gray antimony (Sb), 2 GPa
functional: DFT (r2SCAN)
remark: doubtful
density of states within about 0.2 eV of the Fermi level: 0.094 states/eV per atom

hexagonal NbGa2 [P6/mmm, no. 191]
functional: DFT-PBEsol
density of states within about 0.2 eV of the Fermi level: 0.518 states/eV per atom
mean Fermi velocity: 4.583 10⁵ m/s
shear modulus (Hill average): 39.05 GPa
Young's modulus (Hill average): 107.4 GPa
elastic constant C11: 167.9 GPa
elastic constant C12: 148.7 GPa